Simulation summary

cubic La2O3 (space group Ia-3), O-site S | r2SCAN with HSE06 band edges (remark: r2SCAN misplaces the host's 4f levels; the host's gap may be too narrow; the carriers probably lie mostly on the host's atoms) | transition level above valence band (0/-1) 4.45 eV | transition level below conduction band (0/-1) 0.47 eV